1. monoclinic Ba8 In2 Sn1 [C2/m, #12]: DFT-r2SCAN plasma frequency 1.01 eV, rms Fermi velocity 2.26 ×10⁵ m/s, resistivity times mean free path 120 ×10⁻¹⁶ Ω m², lowest plasma frequency 0.90 eV, highest plasma frequency 1.12 eV, resistivity times mean free path along best axis 104 ×10⁻¹⁶ Ω m²
2. tetragonal Mo4 Zn5 [I4/mmm, #139]: DFT-r2SCAN plasma frequency 3.52 eV, rms Fermi velocity 5.20 ×10⁵ m/s, resistivity times mean free path 21.6 ×10⁻¹⁶ Ω m², lowest plasma frequency 2.90 eV, highest plasma frequency 4.51 eV, resistivity times mean free path along best axis 13.6 ×10⁻¹⁶ Ω m²